Simulation summary

At the r2SCANh level, MgZn2Te3 (Cmc2_1) shows a computed band gap of 2.9 eV.